compound, symmetry, case, theory, result, measured
Ca₁₄Ac₇P₆NI₂₈, "P3, No. 143", -, r²SCAN, density 4.40 g/cm3; signed distance to the hull of all other phases (positive above) 45 meV/atom; cohesive energy of the solid 3.82 eV/atom, -
TiNb₃Re₂B₄, "Amm2, No. 38", -, r²SCAN, density 10.46 g/cm3; signed distance to the hull of all other phases (positive above) -22 meV/atom; cohesive energy of the solid 7.18 eV/atom; density of states at the Fermi level 0.31 per eV per atom, -
CuPt₂O₆, "Pnnm, No. 58", -, r²SCAN, density 9.76 g/cm3; signed distance to the hull of all other phases (positive above) 21 meV/atom; cohesive energy of the solid 4.16 eV/atom; density of states at the Fermi level 0.28 per eV per atom, -
SrNb₂O₄, "Pbcm, No. 57", spin polarisation off, r²SCAN, density 5.97 g/cm3; cohesive energy of the solid 6.61 eV/atom, -
TiO(SO₄)·H₂O, "P1̄, No. 2", -, r²SCAN, density 2.45 g/cm3; signed distance to the hull of all other phases (positive above) 19 meV/atom; cohesive energy of the solid 4.80 eV/atom, "TiOSO4(H2O) (orthorhombic, P212121): density 2.71 g/cm³"
Nb₇Tl₂C₆, "P3̄m1, No. 164", -, r²SCAN, density 9.26 g/cm3; cohesive energy of the solid 6.83 eV/atom; density of states at the Fermi level 0.274 per eV per atom, -
K₂Au₃Te₃, "P6₃/mcm, No. 193", -, r²SCAN, density 6.19 g/cm3; signed distance to the hull of all other phases (positive above) 55 meV/atom; cohesive energy of the solid 2.90 eV/atom; density of states at the Fermi level 0.17 per eV per atom, -
Rb8WMo8Sb6TeO48, C2, -, HSEsol, density 5.03 g/cm3, -
HfTiHSe, "P4/nmm, No. 129", -, r2SCAN+rVV10, density 8.27 g/cm3; cohesive energy of the solid 5.01 eV/atom; density of states at the Fermi level 0.206 per eV per atom, -
Pt₅Ga₃, "Cmmm, No. 65", -, r²SCAN, density 16.53 g/cm3; signed distance to the hull of all other phases (positive above) 23 meV/atom; cohesive energy of the solid 5.20 eV/atom; density of states at the Fermi level 0.32 per eV per atom, -
ordered HfTe₀.₅S₁.₅, "C2/m, No. 12", -, r2SCAN+rVV10, density 6.38 g/cm3; signed distance to the hull of all other phases (positive above) 15 meV/atom; cohesive energy of the solid 5.77 eV/atom, -
Ga₂AlAs₃, "Pmn2₁, No. 31", -, r2SCAN+rVV10, density 4.80 g/cm3; signed distance to the hull of all other phases (positive above) 2 meV/atom; cohesive energy of the solid 3.66 eV/atom, -
Ca7Mg16BeF48, Cm, -, r2SCAN0, density 2.87 g/cm3; signed distance to the hull of all other phases (positive above) 72 meV/atom, -
Hf₃O₅F₂, "P1̄, No. 2", -, r²SCAN, density 9.31 g/cm3; signed distance to the hull of all other phases (positive above) 48 meV/atom; cohesive energy of the solid 7.33 eV/atom, -
CsLi₂TlTiO₄, "P1̄, No. 2", -, r2SCAN+rVV10, density 5.34 g/cm3; signed distance to the hull of all other phases (positive above) 87 meV/atom; cohesive energy of the solid 4.76 eV/atom, -
Cs₃Ti₈O₁₆, "C2/m, No. 12", -, r²SCAN, density 4.27 g/cm3; signed distance to the hull of all other phases (positive above) 28 meV/atom; cohesive energy of the solid 6.21 eV/atom; density of states at the Fermi level 0.30 per eV per atom, -
TiAlGe, Cmcm, -, r²SCAN, density 5.20 g/cm3; signed distance to the hull of all other phases (positive above) 46 meV/atom; cohesive energy of the solid 4.50 eV/atom; density of states at the Fermi level 0.39 per eV per atom, -
RhZnAl₂, "Fm3̄m, No. 225", -, r²SCAN, density 6.70 g/cm3; cohesive energy of the solid 4.02 eV/atom; density of states at the Fermi level 0.248 per eV per atom, -
Ag₉Au₁₇Te, "Imm2, No. 44", -, r²SCAN, density 15.36 g/cm3; signed distance to the hull of all other phases (positive above) 40 meV/atom; cohesive energy of the solid 3.23 eV/atom; density of states at the Fermi level 0.26 per eV per atom, -
norsethite barium magnesium carbonate, "R3̄m, No. 166", -, r²SCAN, density 3.86 g/cm3; signed distance to the hull of all other phases (positive above) 2 meV/atom; cohesive energy of the solid 5.93 eV/atom, BaMg(CO3)2 (norsethite): density 3.84 g/cm³ (calculated from X-ray cell)
NaSc₂Ti₄Nb₄N₁₁, "P3̄m1, No. 164", -, r²SCAN, density 5.99 g/cm3; signed distance to the hull of all other phases (positive above) 2 meV/atom; cohesive energy of the solid 6.52 eV/atom, -
CaHg2O2, R-3m, -, r²SCAN, density 8.02 g/cm3; signed distance to the hull of all other phases (positive above) 32 meV/atom; cohesive energy of the solid 3.24 eV/atom, -
Ti2ReNi2Ga, P-3m1, -, GGA-PBEsol, density 9.83 g/cm3; signed distance to the hull of all other phases (positive above) 24 meV/atom; density of states at the Fermi level 0.39 per eV per atom, -
ordered Rb₀.₅K₀.₅CuTe, "Cm, No. 8", -, r²SCAN, density 4.47 g/cm3; signed distance to the hull of all other phases (positive above) 12 meV/atom; cohesive energy of the solid 3.02 eV/atom, -
In₁₂Ga₁₁Si₂P₂₃, "Pm, No. 6", -, r²SCAN, density 4.40 g/cm3; signed distance to the hull of all other phases (positive above) 56 meV/atom; cohesive energy of the solid 3.44 eV/atom, -
FeCo₇Si₁₆, "Fm3̄m, No. 225", -, r²SCAN, density 5.06 g/cm3; signed distance to the hull of all other phases (positive above) 26 meV/atom; cohesive energy of the solid 5.05 eV/atom; density of states at the Fermi level 0.37 per eV per atom, -
Au2Zr5N4, P-3m1, -, r²SCAN, density 9.48 g/cm3; signed distance to the hull of all other phases (positive above) 255 meV/atom; cohesive energy of the solid 6.29 eV/atom; density of states at the Fermi level 0.34 per eV per atom, -
NiMoN₂, "P6₃/mmc, No. 194", -, r²SCAN, density 8.04 g/cm3; signed distance to the hull of all other phases (positive above) 2 meV/atom; cohesive energy of the solid 5.28 eV/atom; density of states at the Fermi level 0.07 per eV per atom, -
Sc₆NbTe₇I₇, "R32, No. 155", -, r2SCAN+D4, density 4.82 g/cm3; signed distance to the hull of all other phases (positive above) 92 meV/atom, -
Ca₃C₁₈F₂, "Cm, No. 8", -, r2SCAN+rVV10, density 2.66 g/cm3; signed distance to the hull of all other phases (positive above) 70 meV/atom; cohesive energy of the solid 6.95 eV/atom; density of states at the Fermi level 0.20 per eV per atom, -
Hf₁₅N₁₆, "R3̄m, No. 166", -, r2SCAN+rVV10, density 13.05 g/cm3; cohesive energy of the solid 7.65 eV/atom; density of states at the Fermi level 0.096 per eV per atom, -
HfTe₂ (hafnium(IV) telluride), "R3̄m, No. 166", -, r2SCAN+rVV10, density 7.56 g/cm3; signed distance to the hull of all other phases (positive above) 12 meV/atom; cohesive energy of the solid 4.87 eV/atom; density of states at the Fermi level 0.15 per eV per atom, -